[r²SCAN] lead tin zinc selenide (Pb2SnZnSe4) (space group Pm), on the lattice of Pb2SnZnS4: mean nearest-neighbour distance = 2.601 angstrom, Se-site bond distance averaged over the first neighbor shell = 2.653 angstrom
[r²SCAN] ruthenium tungsten nitride (RuW2N3) (space group Cm), on the lattice of TiW2N3: density of states within about 0.2 eV of the Fermi energy = 0.420 states/eV per atom, ħω_p (directional average) = 3.924 eV, orientationally averaged ρλ figure of merit = 12.79 10⁻¹⁶ Ω m²
[GGA-PBEsol] ordered Ta1.25Nb0.75Pt (space group I4mm): volume per atom = 17 Å^3/atom
[AK13] ordered Ga0.75Al0.25P0.5Sb0.5 (space group Cmm2): calculated E_gap = 1.1 eV